[r2SCAN molecular dynamics] MgO (Fm-3m, cubic), PKA on the O sublattice, one simulation of a primary knock-on atom with 6 bonds to magnesium, 0 K cell of 184 atoms, launched with 106 eV roughly 3° off [100] and 3° from head-on toward a bonded neighbor, launch line passing 0.1 Å from the magnesium atom 2.1 Å ahead: potential energy relative to the perfect crystal at 312.77 fs = 25.09 eV
[HSE06-D3(BJ)//r2SCAN+rVV10] non-crystalline SiO2 with free OH at an areal density of 1.4 nm⁻², etch step (*O)3SiF + HF(g) + HF(g) → (*O)2SiF2 + *OH + HF(g) (HF breaking the Si-O back bond, with a second HF as the proton's relay), site: Si, initial bonds: F 1.58 Å, O 1.62 Å, O 1.64 Å, O 1.66 Å, bond broken: 1.66 Å, cell area: 1.45 nm² (remark: r2SCAN+rVV10 missed its lab check on barriers; one patch of a glass that a learned potential made; one site of one small amorphous model; the surface is metastable, as it has a lower form): transition state energy E_TS referenced to the free reactants = -0.09 eV, E(TS) − E(adsorbed products) = 2.06 eV
[r2SCAN + T-matrix and Boltzmann transport] 3C-SiC (F-43m, cubic), point defect Al_i, q = +3, without phonon-carrier scattering (remark: this method missed its lab check on dopants that give free carriers; the defect's scattering is probably a little low; may not be converged in the phonon mesh): 300 K lattice thermal conductivity at a defect density of 1E17 cm-3 = 504 W/mK, k_L (300 K, defect conc. 1e18 cm⁻³) = 496 W/mK, 300 K lattice thermal conductivity at a defect density of 1E19 cm-3 = 440 W/mK, κ_L at room temperature with 1 × 10²⁰ defects/cm³ = 287 W/mK, κ_L at room temperature with 1 × 10²¹ defects/cm³ = 140 W/mK
[optB88-vdW//rev-vdW-DF2] MeCpH adsorbed on Ru(0001), MeCpH: 1-methylcyclopentadiene (remark: the same calculation in rev-vdW-DF2 missed its lab check): binding energy to the surface (negative if bound) = -2.25 eV, energy of formation from CH4(g) and H2(g) = 4.19 eV
[r2SCAN on HSE06 geometries] sinoite (Si2N2O), point defect Cu_Si, charge +1, spin 2, about C1 symmetry, nucleus: Si with 1 O at 1.61 Å and 3 N at 1.71 to 1.74 Å, 3.19 Å from the atom with the most spin (remark: the isotropic part lacks core polarization): Si-29 contact hyperfine constant = 7.84 MHz, ²⁹Si anisotropic HFCC A_aniso (A∥ = A_iso + 2A_aniso) = 0.16 MHz
[r2SCAN-D4//ωB97X-D3(BJ)] gas-phase DEA pathway of ZrCl(NH2)3 with ZrCl(NH2)2⁻ as the ionic fragment and NH2 as the neutral fragment (remark: not checked against measurements): E_th (thermochemical, 0 K) = 3.76 eV
[rev-vdW-DF2 with HSE06 band edges] zinc-blende CdS (F-43m), Mg on Cd's site, with the pure elements as reservoirs (remark: not checked against measurements): formation energy ΔE_f with the Fermi level at the center of the bandgap = -1.70 eV, energetically most favorable charge state, Fermi level halfway between VBM and CBM = 0.00 e
[HSE06] an O vacancy near the interface of amorphous HfO2 on amorphous SiO2, 0.3 Å into the amorphous HfO2 from interface 1, total charge +1, reaction: H in the O vacancy → the vacancy + H on a nearby anion (remark: one path at one site in one model; not checked against measurements): activation energy of the forward reaction = 2.07 eV
[LDA] vacancy-compensated Yb-doped Pca2₁ HfO2, Yb on 6.25% of cation sites and vacancies on 1.56% of O sites, fully relaxed at zero stress, one Hf30Yb2O63 special quasirandom structure, uniform switching path that exchanges the polar and spacer layers (remark: not checked against measurements): ΔE between final and initial polarization states, E_final − E_initial, with dopants kept on their original sites = 15.9 meV per formula unit, spontaneous polarization P_s (half the switched charge along c) = 52.0 μC cm⁻²
[B2GP-PLYP-D3(BJ)//ωB97X-D3(BJ)] gas-phase dissociation GeMe2(tBu) → GeMe(tBu) + CH3 (remark: not checked against measurements): bond dissociation energy (BDE) at 0 K = 2.12 eV
[HSE06] baddeleyite (ZrO2), point defect K_i: closest potassium–oxygen distance, charge state +1 = 2.23 Å, closest potassium–oxygen distance, charge state 0 = 2.25 Å
[r²SCAN] wurtzite Al0.75Sc0.25N co-doped with Ca (2.08% of cation sites) and Hf (2.08% of cation sites), zero pressure, one Al34Sc12HfCaN48 SQS (remark: the same calculation in r2SCAN+rVV10 missed its lab check): ordinary component of the high-frequency dielectric tensor, E ⊥ c = 4.86, high-frequency dielectric constant parallel to the c axis = 5.07
[r2SCAN+rVV10] phosphosilicate glass with one P to eight Si (modelled as Si32P4O74), one Ne atom, at one cell's lowest site, centred 2.95 Å from the nearest atom of the undisturbed glass, closest contact Ne to O 2.96 Å, at rest (remark: the glass is a bond-switching model): Bader effective charge of neon = -0.02 e, maximum displacement d_max of any glass atom = 0.01 Å, strain energy of the glass network = 0.00 eV
[r2SCAN+rVV10] a single Ni adatom on bare β-Si3N4(0001), unreacted with the surface (remark: this method missed its lab check; the surface is metastable, as it has a lower form): adatom binding energy E_b, free-atom reference (positive = bound) = 4.46 eV
[r2SCAN+rVV10] (10-14)-oriented NiCl2 surface, reaction Ni(tfac)2* → Ni vacancy + Ni(tfac)2(g) (tfac = trifluoroacetylacetonate) at a top Ni atom (originally bonded to 5 Cl), surface unit cell of 1.44 nm² (remark: not checked against measurements; another spin state is close in energy): energy cost of releasing the etch product from the surface into the gas phase = 2.30 eV
[r²SCAN] amorphous-phase Ga2O3, O atom (bonded to 3 Ga; 2.98 Å from the defect) at an O vacancy (charge 0; the missing O was bonded to 3 Ga; nearest metals Ga at 1.3 Å, Ga at 1.8 Å, Ga at 1.9 Å, Ga at 3.2 Å and Ga at 3.4 Å) (remark: such values missed their lab check; a learned potential made the glass; includes a lasting rearrangement of the glass): ¹⁷O quadrupole coupling constant (C_Q) = 6.12 MHz, electric-field-gradient (EFG) asymmetry η = 0.42
[HSE06 (partly with r2SCAN force constants) + T-matrix and Boltzmann transport] wurtzite AlN (P63mc), As on N's site, charge +2, 2 unpaired electrons, no free-carrier scattering, averaged over directions (remark: the same calculation in r2SCAN missed its lab check on dopants that give free carriers; the defect's scattering is probably a little low; leaves out scattering by the defect's spin or reorientation; rough, as it's largely extrapolated to long waves; rough, as its electronic state depends on the k-points): κ_L at room temperature with 1 × 10²¹ defects/cm³ = 21.2 W/mK
[r2SCAN+rVV10] H-capped silicon (100)-(2×1) surface, one H on each atom of the dimers, reaction [C4H9O3P]H* + MoO2Cl2 → [C4H9O3P]MoO2Cl* + HCl at a full inhibitor layer of butylphosphonic acid (bound by BuPO3H2 + H* → PC4H10O3* + H2; 5.1 per nm²), 1.18 nm² surface unit cell (remark: not checked against measurements; from a constrained structure, not a true saddle; the products lie above the transition state): ΔE_TS (vs. separated reactants) = 0.93 eV
[PBEsol] NiSi2, A-type step on the (111) surface, CaF2-type, unreconstructed vicinal (112), 8.8 Å wide terraces terminated by a complete Si-Ni-Si trilayer, stoichiometric monolayer-high step, lowest-energy edge (PBEsol, midpoint of the chemical potential range), least coordinated atom Si (CN = 5): E_step(unrelaxed) − E_step(relaxed) per step period = 221 meV, broken-bond count per step-edge repeat length (terrace contribution subtracted, neighbour cut-off 2.80 Å) = 2.67, periodicity L along the step direction = 3.81 Å, step height h = 3.11 Å
[HSE06-D3(BJ)//r2SCAN+rVV10] OH-terminated amorphous TiO2 (4.1 OH nm⁻²), MoO2Cl2 adsorbed on a full inhibitor layer of bis(dimethylamino)dimethylsilane (bound by SiMe2(NMe2)2 + H* → SiC4H12N* + C2H7N; 2.0 per nm²), 1.46 nm² surface unit cell (remark: not checked against measurements; one patch of a glass that a learned potential made): adsorption energy for molecular (undissociated) adsorption, negative if favourable = -1.27 eV
[r2SCAN+rVV10] OH-terminated α-Al2O3(0001) with 15.3 bridging OH nm⁻², band of the O-H stretch of OH bonded to two Al (the higher in wavenumber of 2 such; 3 modes per cell) at the reacting site before the step O-H* + SiMe3(NMe2) → O-SiMe3* + HNMe2, 1.4 nm² supercell (remark: not checked against measurements): integrated IR absorption intensity per cell, polarised along the surface normal = 36 km/mol
[r²SCAN] TaP (I4_1md, tetragonal), suspended (001)-oriented film, 1.14 nm in thickness,, 8-atomic-layer slab, asymmetrically terminated with tantalum on top, at 300 K, conduction along the high-conductance in-plane <100> axis (remark: not checked against measurements; magnetic here, unlike the bulk, perhaps spuriously; functionals differ widely on its moments): width-normalized ballistic conductance at ΔE_F = -0.2 eV = 7.01 G₀/nm, width-normalized ballistic conductance at ΔE_F = -0.1 eV = 5.64 G₀/nm, width-normalized ballistic conductance at ΔE_F = +0.1 eV = 4.52 G₀/nm, width-normalized ballistic conductance at ΔE_F = +0.2 eV = 4.61 G₀/nm
[PBEsol + non-self-consistent spin-orbit coupling on rescaled r2SCAN geometries] RhAl (Pm-3m, cubic), suspended (110)-oriented film, 0.63 nm in thickness,, conduction along [1-10] at 300 K, 3 atomic planes thick (remark: not checked against measurements): ballistic conductance per unit width G/W = 5.03 G₀/nm, ballistic Landauer conductance per cross-sectional area G/A = 0.618 ×10¹⁵ S/m², Sharvin conductance per unit area relative to the bulk value = 1.47, fraction of bulk conductivity at the same constant scattering time = 1.06
[PBEsol + Boltzmann transport with a constant relaxation time] Sr5Al9 (R-3m), r2SCAN structure (remark: the same calculation in r2SCAN missed its lab check on Hall coefficients for a constant mean free path; so anisotropic that a polycrystal's value can lie far from the mean): ordinary low-field Hall coefficient R_H for B ∥ a at 295 K (negative for electrons) = 3.71 ×10⁻¹⁰ m³/C, ordinary Hall coefficient R_0 in the low-field limit (T = 295 K, H ∥ c, negative for electrons) = 5.33 ×10⁻¹⁰ m³/C, orientationally averaged weak-field ordinary Hall coefficient at 295 K = 4.25 ×10⁻¹⁰ m³/C
[optB88-vdW//rev-vdW-DF2] decomposition CH3CHC* → CH2CHC* + H* over Al-terminated γ-TiAl(110) (remark: the same calculation in rev-vdW-DF2 missed its lab check): transition-state energy relative to the adsorbed reactant = 1.15 eV
[r2SCAN+rVV10] bare molybdenum(110), MoO2Br2 adsorbed on a full inhibitor layer of acetylacetone (enol) (bound by Hacac → C5H7O2* + ½ H2; 3.3 per nm²), 1.54 nm² surface unit cell (remark: not checked against measurements; it binds more strongly between the inhibitors; the adsorbed precursor is ionized, so this holds only at about one per cell): adsorption energy for molecular (undissociated) adsorption, negative if favourable = -0.85 eV
[CCSD(T)//ωB97X-D3(BJ)] gas-phase dissociative ionization e⁻ + Si(nBu)Cl2 → Si(nBu)Cl⁺ + Cl + 2 e⁻ (remark: not checked against measurements): E_th (thermochemical, 0 K) = 11.34 eV
[HSE06] N vacancy close to the Si(001)/Si2N2O interface, 3-coordinated site (all Si) in amorphous Si2N2O, 1.7 Å away from interface 2 (remark: one site in one model): net spin polarization N↑ − N↓ in charge state 0 = 1 μB, shortest Si–Si internuclear distance across the vacancy with defect charge q = 0 = 2.38 Å, highest Hirshfeld atomic spin density, on Si, q = 0 = 0.55 μB
[scalar-relativistic r2SCAN] an isolated pair of neutral Cl and Ga atoms, lowest electronic state found, classical scattering by the repulsive part of the potential, by centre-of-mass energy (remark: not checked against measurements): cross section for momentum transfer at an energy of 100 eV = 3.34 Å², cross section for momentum transfer at an energy of 300 eV = 1.94 Å², cross section for momentum transfer at an energy of 1000 eV = 1.01 Å², cross section for momentum transfer at an energy of 3000 eV = 0.482 Å²
[r²SCAN] Cu3Au (Pm-3m, cubic), (001) antiphase boundary, R = 1/2[110] (remark: this method missed its lab check): planar fault energy = 26.7 mJ/m²
[r2SCAN+rVV10] hydroxylated m-HfO2(-111) with 2.3 terminal and 2.3 bridging OH groups per nm², band of the umbrella of CH3 bonded to C (one mode per cell) at the reacting site after the step O-H* + ZnEt2 → O-ZnEt* + C2H6, 1.3 nm² supercell (remark: not checked against measurements; the product may have lower forms): integrated IR absorption intensity per cell, polarised along the surface normal = 0.0 km/mol
[scalar-relativistic r2SCAN] an isolated pair of neutral Ca and Ta atoms, lowest electronic state found, positive if the Ta end is positive: dipole moment at a separation of 0.7 Å = -0.52 D, dipole moment at a separation of 0.8 Å = 0.51 D, dipole moment at a separation of 0.9 Å = -0.44 D, dipole moment at a separation of 1 Å = -0.19 D, dipole moment at a separation of 1.1 Å = 0.14 D, dipole moment at a separation of 1.2 Å = 0.05 D